DFT results

With DD-RSH-CAM, we obtain for CS2 in P42/mnm (+2.25% biaxial strain in the (001) plane, other dimensions held) a theoretical band gap of 6.10 eV.